Simulation summary

[DFT (r2SCAN)] Hf5Zr2N2 in C2/m, (20-3) surface: surface energy γ = 1.68 J m-2
[r²SCAN+rVV10] GaCdSbTe in Pmn2_1: modulus of rigidity = 22 GPa, E = 57 GPa
[r²SCAN, against HSE06's band edges] Si2ON2 in Cmc21, interstitial Li: EC − ED = 1.16 eV, min(ET − EV, EC − ET) for the deepest defect level = 1.16 eV
[DFT (r2SCAN)] Cr2ThB6 in Immm: bulk modulus K = 254 GPa
[r²SCAN+rVV10] Bi3Ga4As in I-42m (remark: with spin-orbit coupling): signed distance to the hull of all other phases (positive above) = 51 meV atom⁻¹
[DFT (r2SCAN)] AlIn2N3 in Cmc2_1: theoretical density = 6.09 g/cc, signed distance to the hull of all other phases (positive above) = 12 meV atom⁻¹, cohesion energy = 4.39 eV atom⁻¹
[DD-RSH-CAM with spin-orbit coupling] Ta3NaO8 in Ibam: calculated bandgap energy = 5.21 eV
[RPBE] YCo3B2 in P6/mmm, (10-12) surface, no spin: workfunction = 3.63 eV
[r²SCAN+rVV10] ZnBeGe2As4 in I-42m: bulk modulus K = 76 GPa
[DFT (r2SCAN)] RhAg8 in I4/mmm: formation energy per atom = 0.08 eV atom⁻¹
[hybrid DFT (HSE06)] InBiO4 in P2/c: formation energy per atom = -1.09 eV atom⁻¹
[a hydrogen-like model (on r²SCAN's band mass)] FeTiTe in F-43m, Co on Fe's site (remark: a hydrogen-like estimate): donor transition level of the dopant below the conduction-band minimum = 0.01 eV, min(ET − EV, EC − ET) for the deepest defect level = 0.01 eV
[r²SCAN+rVV10] (30-31)-oriented Cu2Pd3Sr surface in P6/mmm: surface energy γ = 1.60 J m-2
[DFT (r2SCAN)] (010)-oriented IrNiO4 surface in Cmmm: energy of chlorine adsorption with the regularized-restored SCAN (r²SCAN) functional = 0.71 eV
[DFT (r2SCAN)] CaAu2Ga in Pnma: mean atomic volume = 20.3 Å^3/atom
[r²SCAN+rVV10] silicon disulfide in P2_1/c: formation energy per atom = -0.75 eV atom⁻¹ [experimental value: SiS2 (Ibam): formation enthalpy -250.6 kJ/mol (298 K)]